Calculations on monoclinic Y$_{6}$Ag$_{4}$AlGa (C2/m) (biaxially strained by +2.4% in the (010) plane) with r2SCAN meta-GGA yield a unit-cell parameter a of 15.72 Å, a lattice parameter b of 5.008 Å, a lattice parameter c of 9.064 Å, a volumetric mass density of 6.039 g cm⁻³, an avg. NN distance r$_{NN}$ of 3.094 Å and a min. Y–1NN distance of 3.063 Å.
With r2SCAN meta-GGA, we obtain for tetragonal In$_{2}$Au$_{2}$Sn$_{3}$ (I4/mmm) a unit-cell parameter a of 3.322 Å, a lattice parameter c of 30.04 Å, a volumetric mass density of 9.817 g cm⁻³ and an avg. NN distance r$_{NN}$ of 3.084 Å.